With r²SCAN+rVV10 on r²SCAN geometries, we obtain for brittle cleavage along a (111) sheet of Pb solutes occupying Rh lattice sites in rhodium in No. 225 (1 Pb per 4 primitive in-plane unit cells (planar density 4.0 × 10¹⁴ cm⁻²), electrically neutral cell, fracture plane between layers initially 2.19 Å apart) (remark: the same calculation in r2SCAN missed its lab check; r2SCAN probably overstates the clean faces' magnetism) a segregation energy per Pb atom from the bulk to the relaxed fracture surface (negative for an embrittler) of -2.29 eV and a relaxed (W_sep − W_sep,pure)/W_sep,pure of -27.5 %.